Simulation summary

## indium monoselenide (0001) (P63/mmc) on tantalum(V) nitride (001)
r2SCAN+rVV10 with HSE06 band edges results
valence offset (film less substrate): -0.67 eV
conduction offset (film less substrate): -1.79 eV